We ran r²SCAN on Nb2GaC (R3m) and found that its lattice constant a is 3.114 Å, its lattice constant c is 20.58 Å, its density is 7.712 g/cm³ and its mean distance to the nearest neighbour is 2.343 Å. In experiments on Nb2GaC (P63/mmc), the density is 7.73 g/cm³ (theoretical density from lattice parameters).
We ran PBEsol on SnPtO4 (P2/m, monoclinic) and found that its lattice constant a is 4.598 Å, its lattice constant b is 3.203 Å, its lattice constant c is 4.674 Å, its density is 9.114 g/cm³, its mean distance to the nearest neighbour is 2.010 Å and its β of the conventional cell is 90.48 °.
We ran HSE06+D3 on trifluorophosphine (Ama2, orthorhombic) (-0.75% equibiaxial strain in (100)) and found that its lattice constant a is 8.042 Å, its lattice constant b is 8.074 Å, its lattice constant c is 4.439 Å, its density is 2.027 g/cm³, its mean distance to the nearest neighbour is 1.576 Å and its shortest distance from P to its first shell of neighbours is 1.575 Å.
When Al5InP2As4 (P3m1, trigonal) (uniaxial [1-100] strain of +2%) is calculated with HSE06, the lattice constant a is 4.065 Å, the lattice constant c is 19.64 Å, the density is 3.660 g/cm³, the mean distance to the nearest neighbour is 2.442 Å, the shortest distance from In to its first shell of neighbours is 2.554 Å and the longest distance from In to its first shell of neighbours is 2.559 Å.